Calculated properties

Compound & Space group & Case & Theory & Remark & Result \\
\hline
AuSiP2 & P-4m2, no. 115 & - & revTPSS & - & average volume per atom 19.3 Å3/atom \\
half-Heusler NbIrGe & - & - & PET-OMat-S (machine-learned potential) & - & vL (polycrystal) 5.125 km s⁻¹; vt (polycrystal) 2.564 km s⁻¹; θD from the mean sound velocity 325.0 K \\
Ta2Nb4C3 & P3m1, no. 156 & - & PBEsol & without LO-TO splitting & highest phonon wavenumber at q = 0 (without LO–TO splitting) 650 1/cm \\
CdHg2ZnTe3S & Cm, no. 8 & - & HSE06 & - & computed bandgap 0.70 eV \\
ZnHfO3 & R-3, no. 148 & - & PBEsol0 & - & bulk modulus B0 182 GPa \\
CaNbNO2 & P4mm, no. 99 & - & LDA & - & lowest optical-branch frequency at the BZ center (negative for an imaginary mode) 130.2 1/cm \\
antiperovskite La3InO & Pm-3m, no. 221 & - & PBEsol & - & formation energy from the elements -1.49 eV atom⁻¹ \\
CaSnS2 & P4/mmm & - & PET-MAD-S 1.6 (machine-learned potential) & - & average volume per atom 24.1 Å3/atom \\
Ti2SSeTe2 & Pm, no. 6 & - & rVV10 & - & N(E) within ~0.2 eV of EF 0.416 states/eV per atom; isotropic shear modulus μ (Hill approximation) 19.18 GPa; VRH-averaged elastic modulus E 48.32 GPa; Poisson's ratio (Voigt–Reuss–Hill average) 0.260 \\
ScTaAl4 & F-43m & - & r2SCAN & - & lowest optical-branch frequency at the BZ center (negative for an imaginary mode) 139.1 1/cm \\
Pt2Ge2TeS & P21, no. 4 & 5 GPa & r2SCAN & - & lowest optical-branch frequency at the BZ center (negative for an imaginary mode) 95.14 1/cm \\
MoTeS4 & P2/m, no. 10 & (100) in-plane biaxial strain of +3% & rVV10 & doubtful: it relaxed to a cell whose proportions differ from the given one's by over 8% & computed bandgap 0.00 eV \\
CrB-type NiB & - & shear strain of +6.75% between the [100] and [010] directions & HSEsol & without LO-TO splitting & highest phonon wavenumber at q = 0 (without LO–TO splitting) 802 1/cm \\
Cs2SiCl5I & I4mm, no. 107 & - & HSE06 & - & lowest optical-branch frequency at the BZ center (negative for an imaginary mode) 32.11 1/cm \\
Au2B & P63/mmc, no. 194 & at the lattice parameters of Pt2B & r2SCAN+SOC & - & N(E) within ~0.2 eV of EF 0.298 states/eV per atom \\
Mg3HfPd4 & P4/mmm, no. 123 & - & PBEsol & - & formation energy from the elements -0.69 eV atom⁻¹ \\